Computed values

KNaCdSe2 (space group I-4m2)
functional: HSE06
computed bandgap: 1.92 eV

Ti2NbAl9 (space group P-3m1)
functional: HSEsol
computed bandgap: 0.00 eV

Hf2ZrInC (space group P4/mmm)
functional: HSE06
computed bandgap: 0.00 eV

InGaAl2N3As (space group Cm)
functional: LDA
computed bandgap: 0.59 eV

Ca3MgPSbI2 (space group Pm)
functional: r2SCAN+rVV10
computed bandgap: 0.98 eV

SrLu2S4 (space group Fd-3m)
functional: HSE06
computed bandgap: 3.65 eV

CuGa3As2Se2 (space group P-4m2), using the CuAl3As2Se2 cell parameters
functional: LDA
computed bandgap: 0.00 eV

Ge2N2O (space group Imm2)
functional: HSE06
computed bandgap: 4.27 eV